Computed values

According to r²SCAN, Rb<sub>2</sub>TlGaTe<sub>4</sub> (space group I-42m, no. 121) has a V/N of 37 A^3/atom. At the HSE06+D3 level, GeSe<sub>2</sub> (space group I4<sub>1</sub>/a, no. 88) shows a V/N of 27 A^3/atom. At the r²SCAN level, CoNi (space group I4<sub>1</sub>/amd, no. 141) shows a V/N of 11 A^3/atom. According to r²SCAN+U, BaLaMoTcO6 (space group Pc) has a V/N of 13 A^3/atom. According to r²SCAN, LaGaN<sub>2</sub> (space group P3<sub>1</sub>21, no. 152) has a V/N of 15 A^3/atom. At the r²SCAN level, KFeS<sub>2</sub> (space group C2/c, no. 15) shows a V/N of 25 A^3/atom. According to r²SCAN, WRuOs (space group Cmcm) (no spin) has a V/N of 14 A^3/atom. According to r²SCAN, AgZn2Al (space group R3m) has a V/N of 16 A^3/atom.